crystal, symmetry, case, method, result
AlTaO4 (aluminum orthotantalate), C2, -, DFT-PBE, calculated energy gap 3.60 eV
RhTc2V, Pmm2, -, DFT-r2SCAN, formation energy -0.13 eV/atom
Ni4O19Rb11Te3, P1, -, r2SCAN+U, calculated energy gap 0.00 eV
BaO7Ta2Tl2, I4/mmm, -, r2SCAN+rVV10, mean atomic volume 15.2 Å³ per atom
As2SrTh, I4_1/amd, -, DFT-r2SCAN, mean atomic volume 29.3 Å³ per atom
Be2CN3Rb, C2/c, -, r2SCAN+rVV10, incompressibility 76 GPa
InIrS3, R-3, NSP calculation, DFT-r2SCAN, mean atomic volume 19.3 Å³ per atom
B5ReScW3, Cmcm, -, DFT-r2SCAN, incompressibility 316 GPa